DFT results

SevenNet-0+D3(BJ) (machine-learned potential) run on trigonal ordered Sc0.5Ga0.5Y3N4 (P3m1) finished: elastic modulus C44 = 73.12 GPa, VRH Poisson's ratio = 0.361, longitudinal wave speed cL in a polycrystal = 6.274 km/s, S-wave velocity of the polycrystalline material = 2.926 km/s, Debye temperature derived from elastic moduli = 389.6 K
DFT-PBEsol run on orthorhombic Mo5NbTi (Fmm2), uniaxially strained by -1% along [010] finished: V/N = 16 Å^3/atom
optB88-vdW run on cubic Pt4SnU (F-43m) finished: computed E_gap = 0.0 eV
DFT-HSE06 run on orthorhombic Co2Pt (Cmcm), -3.6% uniaxial deformation along [100], cell otherwise fixed finished: computed E_gap = 0.0 eV